DFT results

Compound & Space group & System & Method & Remark & Result \\
\hline
TiMoSi₄ & #67 & - & DFT (LDA) & doubtful & mean density of states in a window of roughly ±0.4 eV centred on EF 0.358 states/eV per atom \\
Sn (elemental tin) & #221 & - & DFT-PBEsol & doubtful & mean density of states in a window of roughly ±0.4 eV centred on EF 0.554 states/eV per atom \\
TaMoC₂ & #12 & - & revPBE+SOC & doubtful & mean density of states in a window of roughly ±0.4 eV centred on EF 0.441 states/eV per atom \\
Hf₂TaNbN₄ & #156 & P3m1 chemical order, 20% hetero-pairs & TPSS & - & mean density of states in a window of roughly ±0.4 eV centred on EF 0.259 states/eV per atom \\
Mo₄AlS₈ & #216 & - & DFT-r2SCAN & doubtful: the average over energy may be far from the value at the Fermi level itself, and can even change the other way & mean density of states in a window of roughly ±0.4 eV centred on EF 0.334 states/eV per atom; spin polarization near the Fermi level -45.88 % \\
Ni3S4 & Fd-3m & - & DFT-PBEsol & - & mean density of states in a window of roughly ±0.4 eV centred on EF 0.606 states/eV per atom \\
Ti₂Pt₃Se₁₀ & #164 & - & DFT (LDA) & - & mean density of states in a window of roughly ±0.4 eV centred on EF 0.319 states/eV per atom \\
HfZr₅N₆ & #12 & (010)-plane biaxial strain: -0.75% & DFT-r2SCAN & - & mean density of states in a window of roughly ±0.4 eV centred on EF 0.304 states/eV per atom; E(ε) − E(0) 2.324 meV per atom; average in-plane stress (tensile positive) -3.933 GPa \\
Sr3ZrRuO7 & I4mm & - & DFT-r2SCAN & - & mean density of states in a window of roughly ±0.4 eV centred on EF 0.173 states/eV per atom; spin polarization near the Fermi level -86.04 %; maximum site-projected spin moment 1.155 μ_B \\
V₂CN & #164 & FM spin arrangement & DFT-PBE & - & mean density of states in a window of roughly ±0.4 eV centred on EF 0.672 states/eV per atom; spin polarization near the Fermi level -6.09 %; maximum site-projected spin moment 0.405 μ_B \\
Cr₃Hf₂ZrN₆ & #38 & - & DFT-r2SCAN & - & mean density of states in a window of roughly ±0.4 eV centred on EF 0.277 states/eV per atom; spin polarization near the Fermi level 14.44 %; maximum site-projected spin moment 2.877 μ_B \\
TiVO₄ & #109 & (001)-plane biaxial strain: +2.25% & DFT-PBEsol & - & mean density of states in a window of roughly ±0.4 eV centred on EF 0.362 states/eV per atom; spin polarization near the Fermi level 78.71 %; maximum site-projected spin moment 0.927 μ_B; average in-plane stress (tensile positive) 8.118 GPa \\
Au₃Ag₄In₅ & #156 & under biaxial strain of +1% in the (0001) plane, other dimensions fixed & PBE+D3(BJ) & - & mean density of states in a window of roughly ±0.4 eV centred on EF 0.349 states/eV per atom; E(ε) − E(0) 1.915 meV per atom; average in-plane stress (tensile positive) 1.477 GPa \\
KTe₂O₆ & #227 & - & PBEsol+D3(BJ) & - & mean density of states in a window of roughly ±0.4 eV centred on EF 0.077 states/eV per atom \\
Pt7NiGe4Si4 & Pm & +1.5% biaxial strain in the (001) plane & AM05 & - & mean density of states in a window of roughly ±0.4 eV centred on EF 0.284 states/eV per atom \\
LiCdC₁₂ & #191 & - & DFT-r2SCAN & doubtful: it relaxed to a cell whose proportions differ from the given one's by over 8% & mean density of states in a window of roughly ±0.4 eV centred on EF 0.125 states/eV per atom; elastic modulus C11 679.3 GPa; elastic modulus C12 103.7 GPa; elastic modulus C13 -1.04 GPa; elastic modulus C33 15.51 GPa; elastic modulus C44 0.03 GPa \\